First-principles data

Compound & Case & Method & Remark & Result \\
\hline
GaN & Mn$_{Ga}$–P$_{N}$ complex, charge +1, spin 3/2, about Cs symmetry, nucleus: Ga with 4 N at 1.93 to 1.98 Å, 3.28 Å from the atom with the most spin, mean of 2 alike & DD-PBE0 on HSE06 geometries & - & C$_{Q}$(⁶⁹Ga) 10.4 MHz; spin-up minus spin-down electron count in the atom's Voronoi cell 0.011 electrons \\
W in place of one Al atom 2.9 Å below the Al-terminated NiAl(100) surface & - & r2SCAN+rVV10 on rescaled rev-vdW-DF2 geometries & the same calculation in rev-vdW-DF2 missed its lab check on pure metals & segregation energy E$_{seg}$ with respect to the same type of site at a depth of 5.7 Å (negative if this site is favoured) -0.13 eV \\
reaction of AlH$_{2}$(C$_{2}$H$_{5}$) with H$_{2}$ to form AlH$_{3}$ and C$_{2}$H$_{6}$ in the gas phase & - & r2SCAN-D4//ωB97X-D3(BJ) & - & molar reaction enthalpy Δ$_{r}$H at T = 298 K -18.5 kJ/mol \\
surface dissociation step Hf(NH$_{3}$)Br$_{2}$* + * → Hf(NH$_{3}$)Br* + Br* on Hf/N-terminated HfN(100) & - & harmonic transition-state theory on r2SCAN+rVV10//rev-vdW-DF2 & the same calculation in rev-vdW-DF2 missed its lab check on barriers & log10 k$_{fwd}$ (s⁻¹) at 200 °C 5.1; log10 k$_{fwd}$ (s⁻¹) at 300 °C 6.4; log10 k$_{fwd}$ (s⁻¹) at 400 °C 7.3 \\
hydroxylated α-Al2O3(0001), with 15.3 bridging OH per nm² & band of the Mo-F stretch of F bonded to Mo (mixed with the Al-O stretch of OH bonded to two Al; the lower in wavenumber of 2 such; one mode per cell) at the reacting site before the step O-H* + O-MoF5* → (O)2MoF4* + HF (earlier: MoF6 binds at O-H and loses F as HF), 1.4 nm² cell & DFT-PBEsol & not checked against measurements; less sure, as it couples to atoms that were held & infrared intensity I$_{⊥}$ (per cell, field perpendicular to the surface plane) 10 km/mol \\
quartz-type GeO$_{2}$ & N$_{O}$, spin state with total moment 2 μB for defect charge +1 and 1 μB for defect charge 0 & HISS & the same atoms are lower as another defect; from an extrapolated curve; such barriers missed their lab check, and real ones can be far lower & classical thermal barrier for electron capture from the 1D configuration-coordinate model, starting charge state +1 1.09 eV \\
amorphous indium-zinc oxide (1:2 In:Zn) & O atom (neighbours Zn at 1.92 Å (which has 4 O), Zn at 1.99 Å (4 O), Zn at 2.06 Å (4 O), In at 2.28 Å (6 O)), pristine, quenched model 5, 1 eV broadening, energies calibrated against the measured ZnO peak & r2SCAN with a full core hole & such values missed their lab check; a learned potential made the glass & O K-edge absorption onset at a cross section of 0.25 Mb 531.89 eV; O K-edge XAS centroid (528–548 eV) 538.33 eV; O K-edge XANES peak energy (peak 1 of 3) 534.5 eV; E$_{peak}$ (O K-edge XAS, 2nd of 3 peaks) 538.3 eV; oxygen K-edge NEXAFS peak position (3rd peak out of 3) 545.5 eV \\
adsorbate-free Ge(100) with buckled Ge-Ge dimers in a p(2×2) arrangement & O atom (bonded to C, and to Ge of the surface) of intact adsorbed acetone, adsorbed at an areal density of 0.78/nm² & r2SCAN on r2SCAN+rVV10 geometries & - & ground-state Bader charge of O -1.15 e; Bader charge on O in the core-hole state, including the charge of the hole -0.71 e; extra electrons in the adsorbate's Bader volumes with the core hole relative to the ground state (overestimate of charge transfer) 0.48 \\